crystal  symmetry  system  method  volume [Å³/atom]
Ni-Au compound NiAu$_{4}$  I4/m  -  HISS  16.1
Na$_{2}$AuAs (sodium gold arsenide)  Cmcm  -  PBEsol  22.2
Pb$_{2}$SnS$_{3}$ (lead tin sulfide)  Immm  +1.5% biaxial strain in the (010) plane  HSE12s  26.5
cubic RhLiO$_{2}$  -  -  PET-MAD-S 1.6 (machine-learned potential)  9.5
Zr-Pd-Al compound Zr$_{2}$PdAl$_{3}$  R$\bar{3}$m  -  GAM  17.4
IrAlF6  R-3  -  r2SCAN  11.3
Ge$_{2}$SO$_{3}$  P2$_{1}$  -  HSE06  17.9
Nb4WMo  P-3m1  -  r2SCAN+SOC  17.1